| compound | symmetry | system | method | remark | result |
|---|---|---|---|---|---|
| Nb3S4 | P6_3/m | K_Nb, on 1 of 12 sublattice sites | hybrid DFT (HSE06) | - | density of states within about 0.4 eV of the Fermi level 0.261 states/eV per atom |
| Cu4AuSi | C2/m | - | MS-B86bl | - | density of states within about 0.4 eV of the Fermi level 0.335 states/eV per atom |
| TiRu3RhAl3 | P4mm | Hf substituting for Ti, 1 in 4 | r2SCAN+rVV10 | - | density of states within about 0.4 eV of the Fermi level 0.509 states/eV per atom |
| Y2MnPt3Si4 | P-4m2 | Mg substituting for Mn, 1 in 4 | DFT (PBEsol) | - | density of states within about 0.4 eV of the Fermi level 0.435 states/eV per atom; spin polarisation near the Fermi level -7.49 %; net spin moment of the cell 3.481 μB; largest spin moment on one atom 3.021 μB |
| Sn5AgSb4 | Fmmm | Al_Sn (next to 1 Ag and 5 Sb), on 1 of 15 sublattice sites | BEEF-vdW | - | density of states within about 0.4 eV of the Fermi level 0.489 states/eV per atom |
| NbZr3HfN5 | R3m | - | hybrid DFT (HSE06) | - | density of states within about 0.4 eV of the Fermi level 0.281 states/eV per atom |
| YbNi2 | Fd-3m | - | DFT (r2SCAN) | - | density of states within about 0.4 eV of the Fermi level 0.731 states/eV per atom |
| La2AsSe | I4_1/amd | V_Se^0, 32-site supercell | hybrid DFT (HSE06) | - | density of states within about 0.4 eV of the Fermi level 0.354 states/eV per atom |
| SnGa3Ag12 | P4/mmm | Pb_Ga (site 2 of 2), on 1 of 6 sublattice sites | r2SCAN+SOC | - | density of states within about 0.4 eV of the Fermi level 0.299 states/eV per atom |
| Rh2IrHf | P4/mmm | V_Hf^0, 32-site supercell | DFT (PBEsol) | - | density of states within about 0.4 eV of the Fermi level 0.939 states/eV per atom |
| PtGaSi | P4/nmm | neutral Si vacancy, 24-atom cell | optB88-vdW | - | density of states within about 0.4 eV of the Fermi level 0.399 states/eV per atom |
| InNi2PdSb | P3m1 | Ni_Pd^0, 30-site supercell | DFT (PBEsol) | - | density of states within about 0.4 eV of the Fermi level 0.539 states/eV per atom |
| Sn2Si4CGe5 | R3 | Sb substituting for Sn (next to 4 Ge), 12.5% Sb | r2SCAN+SOC | - | density of states within about 0.4 eV of the Fermi level 0.174 states/eV per atom |
| Sn6GaBa2 | Fm-3m | - | vdW-DF-cx | - | density of states within about 0.4 eV of the Fermi level 0.516 states/eV per atom |
| Cr2RhN | P-6m2 | neutral N vacancy, 36-atom cell | DFT (LDA) | - | density of states within about 0.4 eV of the Fermi level 0.986 states/eV per atom |
| Hf6PdAs2 | P31m | neutral Hf interstitial, 27-atom cell | DFT (LDA) | - | density of states within about 0.4 eV of the Fermi level 0.699 states/eV per atom |
| Zr3Hf2C2N3 | Cm | - | r2SCAN+SOC | - | density of states within about 0.4 eV of the Fermi level 0.225 states/eV per atom |
| Ti2Nb2NiCu3 | Pmm2 | - | BLYP | - | density of states within about 0.4 eV of the Fermi level 0.677 states/eV per atom |
| Cu7Cr | Fm-3m | - | optPBE-vdW | - | density of states within about 0.4 eV of the Fermi level 0.377 states/eV per atom; spin polarisation near the Fermi level -5.86 %; largest spin moment on one atom 3.387 μB |
| Zn3AgBa2Sb4 | C222 | Ge_Sb (site 1 of 3), on 1 of 12 sublattice sites | optB88-vdW | doubtful | density of states within about 0.4 eV of the Fermi level 0.241 states/eV per atom |
| Hf5In | P-62m | - | DFT (r2SCAN) | - | density of states within about 0.4 eV of the Fermi level 0.728 states/eV per atom |
| Co3Ag2Cu2 | R3m | - | WC | - | density of states within about 0.4 eV of the Fermi level 0.772 states/eV per atom; spin polarisation near the Fermi level -59.89 %; largest spin moment on one atom 1.697 μB |
| RhIrMoW | Pmmm | Au_Rh, on 1 of 8 sublattice sites | WC | - | density of states within about 0.4 eV of the Fermi level 0.582 states/eV per atom |
| Mg2VO4 | Fd-3m | Ag substituting for Mg, 1 in 8 | v2-sregTM | - | density of states within about 0.4 eV of the Fermi level 0.291 states/eV per atom; spin polarisation near the Fermi level 98.59 %; net spin moment of the cell 3 μB; largest spin moment on one atom 0.890 μB |
| Nb2PdTe6 | - | Mo_Nb in a sheet, on 1 of 6 sublattice sites | DFT (r2SCAN) | - | density of states within about 0.4 eV of the Fermi level 0.285 states/eV per atom |
| CsCl-type PdMg | Pm-3m | - | MS1 | - | density of states within about 0.4 eV of the Fermi level 0.374 states/eV per atom |
| Ga4CuPt3Ca2 | P-4m2 | Ag_Cu, on 1 of 4 sublattice sites | r2SCAN+D3(BJ)-ATM | - | density of states within about 0.4 eV of the Fermi level 0.450 states/eV per atom |
| Ni3In | P63/mmc | Au substituting for In, 1 in 6 | WC | - | density of states within about 0.4 eV of the Fermi level 1.233 states/eV per atom; spin polarisation near the Fermi level -28.09 %; net spin moment of the cell 4.269 μB; largest spin moment on one atom 0.263 μB |
| Ir3Nb2Mg | P4/mmm | - | r2SCAN+SOC | - | density of states within about 0.4 eV of the Fermi level 0.715 states/eV per atom |
| Ti10B3C3Si4 | P2/m | - | r2SCAN+D3(BJ)-ATM | - | density of states within about 0.4 eV of the Fermi level 0.306 states/eV per atom |
| AlZn8Mg3 | R3m | Ca_Mg (next to 1 Al, 3 Mg and 12 Zn), 16.7% Ca doping | DFT (r2SCAN) | - | density of states within about 0.4 eV of the Fermi level 0.302 states/eV per atom |
| Nb2ZrN3 | R32 | Nb_Zr^0, 48-site supercell | hybrid DFT (HSE06) | - | density of states within about 0.4 eV of the Fermi level 0.263 states/eV per atom |